First-principles data

At the LDA level, Si2CGe in Cm shows a density of states within about 0.2 eV of the Fermi level of 0.394 states/eV per atom. At the PBEsol level, the hafnium zirconium ruthenium nitride HfZr2RuN2 in Amm2 shows a density of states within about 0.2 eV of the Fermi level of 0.672 states/eV per atom. At the PBE level, intermetallic NbMo2 in Fmmm shows a density of states within about 0.2 eV of the Fermi level of 0.551 states/eV per atom, a mean Fermi velocity of 7.554 10⁵ m/s, a shear modulus (Hill average) of 97.09 GPa, a Young's modulus (Hill average) of 255.5 GPa, a Poisson's ratio (Hill average) of 0.316 and a longitudinal speed of sound in a polycrystal of 6.133 km/s. At the WC level, intermetallic Mo2CoNi in P2/m (with the lattice vectors of Fe2CoNi) shows a density of states within about 0.2 eV of the Fermi level of 1.076 states/eV per atom and a mean Fermi velocity of 3.009 10⁵ m/s. At the LDA level, AgCu5Sn2 in Pm (+2.4% uniaxial strain along [001], other dimensions held) shows a density of states within about 0.2 eV of the Fermi level of 0.259 states/eV per atom, an energy relative to the unstrained cell of 3.624 meV/atom and a uniaxial stress, positive in tension of 3.573 GPa. At the r2SCAN level, intermetallic Ir2NiAgAl4 in Cmmm shows a density of states within about 0.2 eV of the Fermi level of 0.294 states/eV per atom. At the PBEsol level, rock-salt SnAs in Fm-3m shows a density of states within about 0.2 eV of the Fermi level of 0.310 states/eV per atom, a mean Fermi velocity of 15.17 10⁵ m/s, a shear modulus (Hill average) of 36.49 GPa, a Young's modulus (Hill average) of 93.55 GPa, an elastic constant C11 of 162.5 GPa and an elastic constant C12 of 25.96 GPa. Experiment gives GaMnCo2 (Fm-3m) an ordered moment of 3 μB (L21, for Mn). At the PBE level, Heusler GaMnCo2 in Fm-3m shows a density of states within about 0.2 eV of the Fermi level of 0.532 states/eV per atom, a mean Fermi velocity of 1.945 10⁵ m/s, a spin polarisation near the Fermi level of 75.85 % and a largest spin moment on one atom of 2.665 μB.